DFT results

| formula | case | method | remark | initial-state O 1s binding-energy shift (relative to its element's mean in the defect-free film) [eV] | initial-state O 1s binding-energy shift (relative to the same atom without the defect) [eV] |
|---|---|---|---|---|---|
| low-density amorphous InGaZnO₄ (5.24 g/cm³) | O atom (bonded to 1 Ga and 2 Zn; 2.76 Å from the defect) at interstitial H (charge +1; as a hydroxyl; nearest metals Ga at 2.5 Å, Zn at 2.7 Å, In at 2.9 Å, Ga at 3.0 Å and In at 3.0 Å) | r²SCAN | not checked against measurements; a learned potential made the glass; without the cell's charged background, about 0.2 eV higher per unit of positive charge; with the core hole its sign may differ | -0.02 | 0.13 |